DFT results

Calculations on Ta4GaSe8 (F-43m, cubic) (r2SCAN lattice parameters and atomic positions) with LAK + Boltzmann transport with a constant mean free path (remark: the same calculation in r2SCAN missed its lab check) yield an initial slope dρ_H/dB of the ordinary Hall resistivity at 295 K (negative if electron-like) of -11.8 ×10⁻¹⁰ m³/C.
Calculations on AuCu3-type In3Y (Pm-3m, cubic) (r2SCAN lattice parameters and atomic positions) with r2SCAN+SOC + Boltzmann transport with a constant relaxation time (remark: the same calculation in r2SCAN missed its lab check on Hall coefficients for a constant mean free path) yield an initial slope dρ_H/dB of the ordinary Hall resistivity at 295 K (negative if electron-like) of -3.61 ×10⁻¹⁰ m³/C.
Calculations on Ir3LaB2 (P6/mmm, hexagonal) (r2SCAN lattice parameters and atomic positions) with r2SCAN+SOC + Boltzmann transport with a constant mean free path (remark: the same calculation in r2SCAN missed its lab check; so anisotropic that a polycrystal's value can lie far from the mean) yield an ordinary low-field Hall coefficient RH for B ∥ a at 295 K (negative for electrons) of 1.92 ×10⁻¹⁰ m³/C, a low-field ordinary Hall coefficient RH at 295 K for B ∥ c of 7.19 ×10⁻¹⁰ m³/C and an orientation-averaged normal Hall coefficient at 295 K (low field, negative for n-type conduction) of 3.67 ×10⁻¹⁰ m³/C.
Calculations on NiGe2 (Cmce) (r2SCAN structure, axes c < b < a) with LAK + Boltzmann transport with a constant mean free path (remark: the same calculation in r2SCAN missed its lab check) yield an ordinary low-field Hall coefficient RH for B ∥ a at 295 K (negative for electrons) of 4.57 ×10⁻¹⁰ m³/C, an ordinary low-field Hall coefficient RH for B ∥ b at 295 K (negative for electrons) of -1.68 ×10⁻¹⁰ m³/C, a low-field ordinary Hall coefficient RH at 295 K for B ∥ c of -2.29 ×10⁻¹⁰ m³/C and an orientation-averaged normal Hall coefficient at 295 K (low field, negative for n-type conduction) of 0.200 ×10⁻¹⁰ m³/C.
Calculations on potassium metal (K) (Im-3m, cubic) with RPBE + Boltzmann transport with electron-phonon scattering (remark: the same calculation in r2SCAN missed its lab check on Hall coefficients for a constant mean free path) yield an initial slope dρ_H/dB of the ordinary Hall resistivity at 295 K (negative if electron-like) of -5.01 ×10⁻¹⁰ m³/C and a lattice-scattering-limited Hall mobility at 295 K of 66 cm²/(V s).
Calculations on Sn4Rh6B (P63/mmc, hexagonal) (r2SCAN lattice parameters and atomic positions) with PBEsol + Boltzmann transport with a constant relaxation time (remark: the same calculation in r2SCAN missed its lab check on Hall coefficients for a constant mean free path; a component's sign depends on the scattering that is assumed; so anisotropic that a polycrystal's value can lie far from the mean) yield an ordinary low-field Hall coefficient RH for B ∥ a at 295 K (negative for electrons) of 10.4 ×10⁻¹⁰ m³/C, a low-field ordinary Hall coefficient RH at 295 K for B ∥ c of -5.48 ×10⁻¹⁰ m³/C and an orientation-averaged normal Hall coefficient at 295 K (low field, negative for n-type conduction) of 5.14 ×10⁻¹⁰ m³/C.
With PBEsol + Boltzmann transport with a constant relaxation time, we obtain for Al3Zr5C (P63/mcm, hexagonal) (r2SCAN lattice parameters and atomic positions) (remark: the same calculation in r2SCAN missed its lab check on Hall coefficients for a constant mean free path; so anisotropic that a polycrystal's value can lie far from the mean) an ordinary low-field Hall coefficient RH for B ∥ a at 295 K (negative for electrons) of -3.46 ×10⁻¹⁰ m³/C, a low-field ordinary Hall coefficient RH at 295 K for B ∥ c of 8.54 ×10⁻¹⁰ m³/C and an orientation-averaged normal Hall coefficient at 295 K (low field, negative for n-type conduction) of 0.542 ×10⁻¹⁰ m³/C.
Calculations on VYB4 (Pbam, orthorhombic) (relaxed using the r2SCAN functional, c the shortest axis and b the longest) with PBEsol + Boltzmann transport with a constant relaxation time (remark: the same calculation in r2SCAN missed its lab check on Hall coefficients for a constant mean free path; so anisotropic that a polycrystal's value can lie far from the mean) yield an ordinary low-field Hall coefficient RH for B ∥ a at 295 K (negative for electrons) of -31.6 ×10⁻¹⁰ m³/C, an ordinary low-field Hall coefficient RH for B ∥ b at 295 K (negative for electrons) of -24.1 ×10⁻¹⁰ m³/C, a low-field ordinary Hall coefficient RH at 295 K for B ∥ c of 16.6 ×10⁻¹⁰ m³/C and an orientation-averaged normal Hall coefficient at 295 K (low field, negative for n-type conduction) of -13.0 ×10⁻¹⁰ m³/C.
Calculations on InRuSc2 (P4/mmm, tetragonal) with RPBE + Boltzmann transport with electron-phonon scattering (remark: the same calculation in r2SCAN missed its lab check on Hall coefficients for a constant mean free path) yield an ordinary low-field Hall coefficient RH for B ∥ a at 295 K (negative for electrons) of 3.13 ×10⁻¹⁰ m³/C, a low-field ordinary Hall coefficient RH at 295 K for B ∥ c of 7.49 ×10⁻¹⁰ m³/C, an orientation-averaged normal Hall coefficient at 295 K (low field, negative for n-type conduction) of 4.58 ×10⁻¹⁰ m³/C and a phonon-limited Hall mobility at 295 K from direction-averaged transport coefficients of 32 cm²/(V s).
Calculations on Sr2LiGe3 (Fmmm, orthorhombic) (relaxed using the r2SCAN functional, a the shortest axis and c the longest) with r2SCAN + Boltzmann transport with a constant mean free path (remark: this method missed its lab check; the mean Hall coefficient's sign depends on the scattering that is assumed; the bands' parts of the mean Hall coefficient nearly cancel, so unequal scattering could change even its sign; so anisotropic that a polycrystal's value can lie far from the mean) yield an ordinary low-field Hall coefficient RH for B ∥ a at 295 K (negative for electrons) of -19.5 ×10⁻¹⁰ m³/C, an ordinary low-field Hall coefficient RH for B ∥ b at 295 K (negative for electrons) of -35.5 ×10⁻¹⁰ m³/C, a low-field ordinary Hall coefficient RH at 295 K for B ∥ c of 35.1 ×10⁻¹⁰ m³/C and an orientation-averaged normal Hall coefficient at 295 K (low field, negative for n-type conduction) of -6.62 ×10⁻¹⁰ m³/C.
With LAK + Boltzmann transport with a constant relaxation time, we obtain for MoB (I41/amd) (r2SCAN structure) (remark: the same calculation in r2SCAN missed its lab check on Hall coefficients for a constant mean free path) an ordinary low-field Hall coefficient RH for B ∥ a at 295 K (negative for electrons) of -1.14 ×10⁻¹⁰ m³/C, a low-field ordinary Hall coefficient RH at 295 K for B ∥ c of -0.271 ×10⁻¹⁰ m³/C and an orientation-averaged normal Hall coefficient at 295 K (low field, negative for n-type conduction) of -0.851 ×10⁻¹⁰ m³/C.
With r2SCAN + Boltzmann transport with a constant mean free path, we obtain for LaPt2B (P6222) (r2SCAN structure) (remark: this method missed its lab check; a component's sign depends on the scattering that is assumed) an ordinary low-field Hall coefficient RH for B ∥ a at 295 K (negative for electrons) of 0.858 ×10⁻¹⁰ m³/C, a low-field ordinary Hall coefficient RH at 295 K for B ∥ c of -20.3 ×10⁻¹⁰ m³/C and an orientation-averaged normal Hall coefficient at 295 K (low field, negative for n-type conduction) of -6.19 ×10⁻¹⁰ m³/C.
Calculations on Sn2LaLi (Cmcm, orthorhombic) (relaxed using the r2SCAN functional, c the shortest axis and b the longest) with r2SCAN + Boltzmann transport with a constant relaxation time (remark: this method missed its lab check on Hall coefficients for a constant mean free path; so anisotropic that a polycrystal's value can lie far from the mean) yield an ordinary low-field Hall coefficient RH for B ∥ a at 295 K (negative for electrons) of -19.6 ×10⁻¹⁰ m³/C, an ordinary low-field Hall coefficient RH for B ∥ b at 295 K (negative for electrons) of 3.65 ×10⁻¹⁰ m³/C, a low-field ordinary Hall coefficient RH at 295 K for B ∥ c of -15.7 ×10⁻¹⁰ m³/C and an orientation-averaged normal Hall coefficient at 295 K (low field, negative for n-type conduction) of -10.5 ×10⁻¹⁰ m³/C.
Calculations on AuLuGe (P63mc, hexagonal) (r2SCAN lattice parameters and atomic positions) with r2SCAN+SOC + Boltzmann transport with a constant relaxation time (remark: the same calculation in r2SCAN missed its lab check on Hall coefficients for a constant mean free path; the mean Hall coefficient's sign depends on the scattering that is assumed) yield an ordinary low-field Hall coefficient RH for B ∥ a at 295 K (negative for electrons) of 146 ×10⁻¹⁰ m³/C, a low-field ordinary Hall coefficient RH at 295 K for B ∥ c of 176 ×10⁻¹⁰ m³/C and an orientation-averaged normal Hall coefficient at 295 K (low field, negative for n-type conduction) of 156 ×10⁻¹⁰ m³/C.
With HSE06 + Boltzmann transport with a constant mean free path, we obtain for AlPtY (Pnma, orthorhombic) (r2SCAN-relaxed structure, b < a < c) (remark: the same calculation in r2SCAN missed its lab check; the mean Hall coefficient's sign depends on the scattering that is assumed) an ordinary low-field Hall coefficient RH for B ∥ a at 295 K (negative for electrons) of -1.90 ×10⁻¹⁰ m³/C, an ordinary low-field Hall coefficient RH for B ∥ b at 295 K (negative for electrons) of -3.92 ×10⁻¹⁰ m³/C, a low-field ordinary Hall coefficient RH at 295 K for B ∥ c of 3.14 ×10⁻¹⁰ m³/C and an orientation-averaged normal Hall coefficient at 295 K (low field, negative for n-type conduction) of -0.892 ×10⁻¹⁰ m³/C.
With r2SCAN+SOC + Boltzmann transport with a constant mean free path, we obtain for Pd5Ba2Ge4 (Cmce, orthorhombic) (relaxed using the r2SCAN functional, c the shortest axis and b the longest) (remark: the same calculation in r2SCAN missed its lab check; so anisotropic that a polycrystal's value can lie far from the mean) an ordinary low-field Hall coefficient RH for B ∥ a at 295 K (negative for electrons) of -1.47 ×10⁻¹⁰ m³/C, an ordinary low-field Hall coefficient RH for B ∥ b at 295 K (negative for electrons) of 5.01 ×10⁻¹⁰ m³/C, a low-field ordinary Hall coefficient RH at 295 K for B ∥ c of 2.28 ×10⁻¹⁰ m³/C and an orientation-averaged normal Hall coefficient at 295 K (low field, negative for n-type conduction) of 1.94 ×10⁻¹⁰ m³/C.
Calculations on Ta3Be2 (P4/mbm) (r2SCAN structure) with LAK + Boltzmann transport with a constant relaxation time (remark: the same calculation in r2SCAN missed its lab check on Hall coefficients for a constant mean free path) yield an ordinary low-field Hall coefficient RH for B ∥ a at 295 K (negative for electrons) of 0.256 ×10⁻¹⁰ m³/C, a low-field ordinary Hall coefficient RH at 295 K for B ∥ c of 1.91 ×10⁻¹⁰ m³/C and an orientation-averaged normal Hall coefficient at 295 K (low field, negative for n-type conduction) of 0.806 ×10⁻¹⁰ m³/C.
With r2SCAN + Boltzmann transport with a constant mean free path, we obtain for YNiGe2 (Cmcm) (r2SCAN structure, axes a < c < b) (remark: this method missed its lab check; a component's sign depends on the scattering that is assumed) an ordinary low-field Hall coefficient RH for B ∥ a at 295 K (negative for electrons) of 5.19 ×10⁻¹⁰ m³/C, an ordinary low-field Hall coefficient RH for B ∥ b at 295 K (negative for electrons) of 2.18 ×10⁻¹⁰ m³/C, a low-field ordinary Hall coefficient RH at 295 K for B ∥ c of -0.077 ×10⁻¹⁰ m³/C and an orientation-averaged normal Hall coefficient at 295 K (low field, negative for n-type conduction) of 2.43 ×10⁻¹⁰ m³/C.
Calculations on Ga8Cu3Lu3 (Immm, orthorhombic) (relaxed using the r2SCAN functional, a the shortest axis and c the longest) with r2SCAN + Boltzmann transport with a constant mean free path (remark: this method missed its lab check; the mean Hall coefficient's sign depends on the scattering that is assumed; the bands' parts of the mean Hall coefficient nearly cancel, so unequal scattering could change even its sign) yield an ordinary low-field Hall coefficient RH for B ∥ a at 295 K (negative for electrons) of -2.04 ×10⁻¹⁰ m³/C, an ordinary low-field Hall coefficient RH for B ∥ b at 295 K (negative for electrons) of -3.42 ×10⁻¹⁰ m³/C, a low-field ordinary Hall coefficient RH at 295 K for B ∥ c of 1.95 ×10⁻¹⁰ m³/C and an orientation-averaged normal Hall coefficient at 295 K (low field, negative for n-type conduction) of -1.17 ×10⁻¹⁰ m³/C.
With HSE06 + Boltzmann transport with a constant relaxation time, we obtain for CrB-type scandium monosilicide (relaxed using the r2SCAN functional, c the shortest axis and b the longest) (remark: the same calculation in r2SCAN missed its lab check on Hall coefficients for a constant mean free path; so anisotropic that a polycrystal's value can lie far from the mean) an ordinary low-field Hall coefficient RH for B ∥ a at 295 K (negative for electrons) of 0.371 ×10⁻¹⁰ m³/C, an ordinary low-field Hall coefficient RH for B ∥ b at 295 K (negative for electrons) of 3.26 ×10⁻¹⁰ m³/C, a low-field ordinary Hall coefficient RH at 295 K for B ∥ c of 7.76 ×10⁻¹⁰ m³/C and an orientation-averaged normal Hall coefficient at 295 K (low field, negative for n-type conduction) of 3.80 ×10⁻¹⁰ m³/C.
Calculations on Lu2NiSn6 (Cmmm) (r2SCAN structure, axes a < c < b) with LAK + Boltzmann transport with a constant mean free path (remark: the same calculation in r2SCAN missed its lab check; a component's sign depends on the scattering that is assumed; so anisotropic that a polycrystal's value can lie far from the mean) yield an ordinary low-field Hall coefficient RH for B ∥ a at 295 K (negative for electrons) of 6.00 ×10⁻¹⁰ m³/C, an ordinary low-field Hall coefficient RH for B ∥ b at 295 K (negative for electrons) of 1.69 ×10⁻¹⁰ m³/C, a low-field ordinary Hall coefficient RH at 295 K for B ∥ c of 3.55 ×10⁻¹⁰ m³/C and an orientation-averaged normal Hall coefficient at 295 K (low field, negative for n-type conduction) of 3.75 ×10⁻¹⁰ m³/C.
Calculations on Cu2BaAs2 (I4/mmm, tetragonal) (r2SCAN lattice parameters and atomic positions) with r2SCAN + Boltzmann transport with a constant mean free path (remark: this method missed its lab check) yield an ordinary low-field Hall coefficient RH for B ∥ a at 295 K (negative for electrons) of 1.02 ×10⁻¹⁰ m³/C, a low-field ordinary Hall coefficient RH at 295 K for B ∥ c of 1.19 ×10⁻¹⁰ m³/C and an orientation-averaged normal Hall coefficient at 295 K (low field, negative for n-type conduction) of 1.08 ×10⁻¹⁰ m³/C.
Calculations on Heusler LiAg2In (Fm-3m) with RPBE + Boltzmann transport with electron-phonon scattering (remark: the same calculation in r2SCAN missed its lab check on Hall coefficients for a constant mean free path) yield an initial slope dρ_H/dB of the ordinary Hall resistivity at 295 K (negative if electron-like) of 0.585 ×10⁻¹⁰ m³/C and a lattice-scattering-limited Hall mobility at 295 K of 6.5 cm²/(V s).
Calculations on ScCuGe (P-62m) (r2SCAN structure) with PBEsol + Boltzmann transport with a constant mean free path (remark: the same calculation in r2SCAN missed its lab check; the mean Hall coefficient's sign depends on the scattering that is assumed; so anisotropic that a polycrystal's value can lie far from the mean) yield an ordinary low-field Hall coefficient RH for B ∥ a at 295 K (negative for electrons) of -12.8 ×10⁻¹⁰ m³/C, a low-field ordinary Hall coefficient RH at 295 K for B ∥ c of 29.1 ×10⁻¹⁰ m³/C and an orientation-averaged normal Hall coefficient at 295 K (low field, negative for n-type conduction) of 1.18 ×10⁻¹⁰ m³/C.